Calculated properties

the gas-phase dissociative ionization e⁻ + ZrCpH3 → ZrH3⁺ + Cp + 2 e⁻ | CCSD(T)//ωB97X-D3(BJ) (remark: not checked against measurements) | reaction threshold energy from thermochemistry at 0 K 12.24 eV
dissociative electron ionisation of isolated PtBr(CO) (products: PtBr, CO⁺, 2 e⁻) | CCSD(T)//ωB97X-D3(BJ) (remark: not checked against measurements) | reaction threshold energy from thermochemistry at 0 K 16.50 eV